According to a learned potential, which relaxed it where DFT didn't, Rb2NaNbO4 (P2_1, #4) has a V (MLIP-relaxed) of 19.23 Å³/atom, a MLIP formation energy of the MLIP-relaxed structure of -2.375 eV/atom and an E_hull (ML potential only, no DFT relaxation) of 21 meV per atom.

According to a learned potential, which relaxed it where DFT didn't, In2N (P3m1, #156) has a V (MLIP-relaxed) of 19.29 Å³/atom, a MLIP formation energy of the MLIP-relaxed structure of 0.047 eV/atom and an E_hull (ML potential only, no DFT relaxation) of 71 meV per atom.

According to a learned potential, which relaxed it where DFT didn't, La6Mg2Al (P-62m, #189) has a V (MLIP-relaxed) of 31.88 Å³/atom, a MLIP formation energy of the MLIP-relaxed structure of -0.104 eV/atom and an E_hull (ML potential only, no DFT relaxation) of 53 meV per atom.

At the a learned potential, which relaxed it where DFT didn't level, Lu3Ir2O2 (I4/mmm, #139) shows a V (MLIP-relaxed) of 16.78 Å³/atom, a MLIP formation energy of the MLIP-relaxed structure of -1.944 eV/atom and an E_hull (ML potential only, no DFT relaxation) of 449 meV per atom.

At the a learned potential, which relaxed it where DFT didn't level, La3NbN4 (Pm-3m) shows a V (MLIP-relaxed) of 16.23 Å³/atom, a MLIP formation energy of the MLIP-relaxed structure of -1.059 eV/atom and an E_hull (ML potential only, no DFT relaxation) of 347 meV per atom.

At the a learned potential, which relaxed it where DFT didn't level, Ni2B (dinickel boride) (Fm-3m, #225) shows a V (MLIP-relaxed) of 9.37 Å³/atom, a MLIP formation energy of the MLIP-relaxed structure of -0.209 eV/atom and an E_hull (ML potential only, no DFT relaxation) of 77 meV per atom.

At the a learned potential, which relaxed it where DFT didn't level, CoBeP (F-43m, #216) shows a V (MLIP-relaxed) of 11.12 Å³/atom, a MLIP formation energy of the MLIP-relaxed structure of -0.300 eV/atom and an E_hull (ML potential only, no DFT relaxation) of 168 meV per atom.

According to a learned potential, which relaxed it where DFT didn't, Mo2BeB2 (P4/mbm, #127) has a V (MLIP-relaxed) of 9.92 Å³/atom, a MLIP formation energy of the MLIP-relaxed structure of -0.362 eV/atom and an E_hull (ML potential only, no DFT relaxation) of 55 meV per atom.

At the a learned potential, which relaxed it where DFT didn't level, Sc2HS (P6_3/mmc, #194) shows a V (MLIP-relaxed) of 14.80 Å³/atom, a MLIP formation energy of the MLIP-relaxed structure of -1.116 eV/atom and an E_hull (ML potential only, no DFT relaxation) of 195 meV per atom.

At the a learned potential, which relaxed it where DFT didn't level, NaCuO2 (sodium cuprate(III)) (Pnma, #62) shows a V (MLIP-relaxed) of 11.22 Å³/atom, a MLIP formation energy of the MLIP-relaxed structure of -1.124 eV/atom and an E_hull (ML potential only, no DFT relaxation) of 16 meV per atom.

According to a learned potential, which relaxed it where DFT didn't, CsPd3Pb4 (R-3m) has a V (MLIP-relaxed) of 30.70 Å³/atom, a MLIP formation energy of the MLIP-relaxed structure of -0.208 eV/atom and an E_hull (ML potential only, no DFT relaxation) of 99 meV per atom.

According to a learned potential, which relaxed it where DFT didn't, Ti3PtBe3Si2 (P-62m, #189) has a V (MLIP-relaxed) of 12.87 Å³/atom, a MLIP formation energy of the MLIP-relaxed structure of -0.626 eV/atom and an E_hull (ML potential only, no DFT relaxation) of 38 meV per atom.

According to the learned potential PET-MAD, at its own relaxed structure and not DFT's, Tl4Te3 (I4/mmm) has a V (MLIP-relaxed) of 36.15 Å³/atom, a MLIP formation energy of the MLIP-relaxed structure of -0.318 eV/atom and an E_hull (ML potential only, no DFT relaxation) of 39 meV per atom.

According to a learned potential, which relaxed it where DFT didn't, Rb2ZnTiO4 (Cmc2_1, #36) has a V (MLIP-relaxed) of 17.84 Å³/atom, a MLIP formation energy of the MLIP-relaxed structure of -2.373 eV/atom and an E_hull (ML potential only, no DFT relaxation) of 43 meV per atom.

At the a learned potential, which relaxed it where DFT didn't level, SrCoBeP2 (I-4m2, #119) shows a V (MLIP-relaxed) of 16.24 Å³/atom, a MLIP formation energy of the MLIP-relaxed structure of -0.750 eV/atom and an E_hull (ML potential only, no DFT relaxation) of 107 meV per atom.

According to a learned potential, which relaxed it where DFT didn't, ScRhPdPb (F-43m, #216) has a V (MLIP-relaxed) of 17.23 Å³/atom, a MLIP formation energy of the MLIP-relaxed structure of -0.682 eV/atom and an E_hull (ML potential only, no DFT relaxation) of 31 meV per atom.

According to the learned potential PET-OMATPES, at its own relaxed structure and not DFT's, La2NiPb6 (I4mm) has a V (MLIP-relaxed) of 28.29 Å³/atom, a MLIP formation energy of the MLIP-relaxed structure of -0.435 eV/atom and an E_hull (ML potential only, no DFT relaxation) of 68 meV per atom.

At the a learned potential, which relaxed it where DFT didn't level, KNa2Te3 (Cmcm, #63) shows a V (MLIP-relaxed) of 34.92 Å³/atom, a MLIP formation energy of the MLIP-relaxed structure of -0.850 eV/atom and an E_hull (ML potential only, no DFT relaxation) of 52 meV per atom.

According to a learned potential, which relaxed it where DFT didn't, YPtBe (P2_13, #198) has a V (MLIP-relaxed) of 18.05 Å³/atom, a MLIP formation energy of the MLIP-relaxed structure of -0.769 eV/atom and an E_hull (ML potential only, no DFT relaxation) of 132 meV per atom.

At the a learned potential, which relaxed it where DFT didn't level, CaPt3In (R3m, #160) shows a V (MLIP-relaxed) of 19.46 Å³/atom, a MLIP formation energy of the MLIP-relaxed structure of -0.480 eV/atom and an E_hull (ML potential only, no DFT relaxation) of 259 meV per atom.

According to a learned potential, which relaxed it where DFT didn't, Hf4MoB2 (Cmmm, #65) has a V (MLIP-relaxed) of 15.81 Å³/atom, a MLIP formation energy of the MLIP-relaxed structure of -0.410 eV/atom and an E_hull (ML potential only, no DFT relaxation) of 82 meV per atom.

According to a learned potential, which relaxed it where DFT didn't, Pd4CuGaGe (P4/mmm, #123) has a V (MLIP-relaxed) of 14.56 Å³/atom, a MLIP formation energy of the MLIP-relaxed structure of -0.538 eV/atom and an E_hull (ML potential only, no DFT relaxation) of 57 meV per atom.

At the the learned potential PET-MAD, at its own relaxed structure and not DFT's level, Li3IrAs (R3m, #160) shows a V (MLIP-relaxed) of 13.66 Å³/atom, a MLIP formation energy of the MLIP-relaxed structure of -0.473 eV/atom and an E_hull (ML potential only, no DFT relaxation) of 186 meV per atom.

According to the learned potential PET-MAD, at its own relaxed structure and not DFT's, Hf2CuSb3 (P-4m2, #115) has a V (MLIP-relaxed) of 21.83 Å³/atom, a MLIP formation energy of the MLIP-relaxed structure of -0.384 eV/atom and an E_hull (ML potential only, no DFT relaxation) of 59 meV per atom.